Computed values

amorphous In-Ga-O with In:Ga = 1:5, Ga atom (with a share of the trapped electrons; neighbours O at 1.89, 1.90 and 1.92 Å; nearest metal In at 2.66 Å; 1.52 Å from the defect) at an O vacancy (charge 0; the missing O was bonded to 1 In and 2 Ga; nearest metals Ga at 1.5 Å, In at 1.8 Å, Ga at 2.3 Å, Ga at 3.2 Å and Ga at 3.4 Å) by r2SCAN (remark: not checked against measurements; a learned potential made the glass; with the core hole its sign may differ) → initial-state Ga 1s core-level binding energy shift relative to the Ga average in the defect-free film 0.20 eV, initial-state ΔBE(Ga 1s) vs. the same atom without the defect 0.15 eV
In2O3 in the amorphous state, O atom (bonded to 4 In; 2.61 Å from the defect) at interstitial H (charge -1; as H on metal; nearest metals In at 2.1 Å, In at 2.2 Å, In at 2.4 Å, In at 2.5 Å and In at 3.2 Å) by r2SCAN (remark: such values missed their lab check; a learned potential made the glass; usually not the lowest form at this charge; includes a lasting rearrangement of the glass) → oxygen-17 quadrupolar coupling C_Q -2.38 MHz, ηQ 0.37
fcc Cu symmetric tilt Σ5 (310)/[001] GB with Li solute, Cu substitutional site, 1.6 Å off the boundary plane, 1 solute/0.81 nm² by r2SCAN (remark: this method missed its lab check) → segregation energy relative to a substitutional site in bulk Cu (negative = favorable segregation) -0.13 eV
monoclinic hafnium oxide, W–Si defect pair (W_Hf–Si_Hf), ground-state configuration in each charge state by HSE06 (remark: the supercell may bias an open shell's anisotropy; not checked against measurements) → hydrostatic strain-induced shift in formation energy for charge state q = +1 at ΔV/V = -1.5%, with EF at the valence band maximum -109 meV, hydrostatic strain-induced shift in formation energy for charge state q = +1 at ΔV/V = +1.5%, with EF at the valence band maximum 95 meV, change in defect formation energy at -2% biaxial strain in the (001) plane for charge state +1, with the Fermi level at the VBM -472 meV, change in defect formation energy at +2% biaxial strain in the (001) plane for charge state +1, with the Fermi level at the VBM 174 meV, strain-induced shift in formation energy for charge state q = +1 with EF at the valence band maximum, uniaxial stress along [100], ε = -1% -26 meV, strain-induced shift in formation energy for charge state q = +1 with EF at the valence band maximum, uniaxial stress along [100], ε = +1% 18 meV
amorphous Ga-Zn-O with Ga:Zn = 1:5, Ga atom (bonded to 4 O; 3.84 Å from the defect) at an O vacancy holding one H (charge -1; as H on metal; the missing O was bonded to 2 Ga and 1 Zn; nearest metals Ga at 1.4 Å, Ga at 1.6 Å, Zn at 1.7 Å, Zn at 3.2 Å and Zn at 3.3 Å) by LAK on r2SCAN geometries (remark: such values missed their lab check; a learned potential made the glass; it may ionize in a larger cell; metals trap two of the electrons, and in HSE06 such forms are almost never as stable as charge +1) → ⁷¹Ga QCC (C_Q) -22.6 MHz
gaseous AgCl, name: silver monochloride by PBE0-D3(BJ)//ωB97X-D3(BJ) → AEA 1.55 eV
amorphous Ga-Zn-O with Ga:Zn = 2:1, O atom (bonded to 3 Ga and 1 Zn; to 3 Ga without the defect; 2.80 Å from the defect) at an O vacancy (charge +2; the missing O was bonded to 2 Ga and 1 Zn; nearest metals Ga at 1.9 Å, Ga at 2.0 Å, Zn at 2.0 Å, Zn at 3.2 Å and Ga at 3.3 Å) by LAK on r2SCAN geometries (remark: such values missed their lab check; a learned potential made the glass; includes a lasting rearrangement of the glass; the sign means little, as η is near 1) → oxygen-17 quadrupolar coupling C_Q 2.54 MHz
β-Ga2O3 [C2/m], Be on Ga's site next to Sn on Ga's site, charge +1, at a 4-fold site of Ga and a 6-fold site of Ga, Cs symmetry by r2SCAN → ⟨d(Be–O)⟩ over 2 O neighbors of the defect Be 1.606 angstrom, net integrated spin magnetization 1 Bohr magnetons
Ge(100)-(2×1), with one Cl on each dimer atom, recoil ejection of Cl from the surface, kick 25° from the outward normal at a random open azimuth to the Cl atom, which has 1 Cl-Ge bond to the surface and is outermost, 1.28 nm² cell at 0 K, one trajectory after a recoil of 4.607 eV by r2SCAN molecular dynamics → Cl rise (t = 12.36 fs) 0.53 angstrom, Cl rise (t = 27.53 fs) 1.06 angstrom, Cl rise (t = 46.31 fs) 1.54 angstrom, Cl rise (t = 73.13 fs) 2.02 angstrom, Cl rise (t = 108.07 fs) 2.52 angstrom
zinc blende cadmium telluride, Ru dopant on a Cd site (Ru_Cd), charge +2, atom: Te with 1 Ru at 2.55 Å and 3 Cd at 2.98 Å, 2.6 Å from the defect by r2SCAN → Te Bader charge q (ground state) -0.35 e, Te Bader charge variation ΔQ with respect to the perfect lattice 0.25 e
Mg impurity at the Sigma 3 (112) symmetric tilt boundary about [1-10] in bcc W, one segregated atom for every 0.74 nm² of boundary by r2SCAN (remark: this method missed its lab check) → lowest segregation energy, referenced to a substitutional site in bulk W (negative values favour segregation) -0.12 eV
monoclinic zirconia, Ag dopant on a Zr site (Ag_Zr), charge +2, spin 1/2, about C1 symmetry, nucleus: O with 1 Ag at 2.10 Å and 3 Zr at 2.24 to 2.57 Å, 2.57 Å from the atom with the most spin by HSE06 (remark: a lower, rearranged state exists) → spin-up minus spin-down p occupation in the atom's PAW sphere 0.068 electrons
Sn_Ti-doped TiO2 anatase (I41/amd) at 6.25% Ti-site occupancy (1.8×10^21 cm^-3), periodic charge-neutral doping, pristine r2SCAN lattice constants, SOC not included by r2SCAN (remark: not checked against measurements) → calculated Eg (undoped host) 2.548 eV, calculated HOMO–LUMO gap of the doped supercell over the sampled k-points 2.618 eV
clean C54-TiSi2(001), In atom (bonded to Si of the surface) of reacted InCl3 (split into In (on Si) and 3 × Cl (on Ti)), 0.64 nm⁻² coverage by RPBE ΔSCF on r2SCAN+rVV10 geometries (remark: its lab check passed, but had no case like this; the thin slab distorts; the surface is metastable, as it has a lower form; its calibration, in a metal, may not carry over; other products may be lower) → BE(In 3d5/2) relative to the Fermi edge with single-line experimental calibration 444.50 eV
MoO2Cl2 on AlN(10-10) (F on every top Al, H on every top N, one each), adsorbed as the whole molecule, 1.08 per square nanometre by RPBE-D3//r2SCAN+rVV10 (remark: not checked against measurements) → ΔE_ads (negative means binding) -0.64 eV
cubic yttrium oxide, N–Al defect pair (N_O–Al_Y), charge +2, spin 1/2, on the Y site with 6 O at a mean 2.28 Å, about C1 symmetry, nucleus: O with 3 Y at 2.18 to 2.20 Å, 2.99 Å from the atom with the most spin by HSE06 → spin-up minus spin-down p occupation in the atom's PAW sphere 0.017 electrons